Simulation summary

CoSi(001)/TaN(111)/CoSi(001) junction with B20 CoSi leads and 7 atomic planes of N-terminated rock-salt TaN, layers named in order from the bottom, domain matching 5:12:5 in surface cells, strain within 2.7%, close-packed rows offset in azimuth by 7° then 7° relative to the preceding layer by r2SCAN (remark: this method missed its lab check; an idealized interface; a layer is distorted or partly rebuilt; counted to the lower form of the bare face) → W_ad of the TaN on the lower CoSi 1.22 J m⁻², adhesive work between TaN and the CoSi above it 1.38 J m⁻²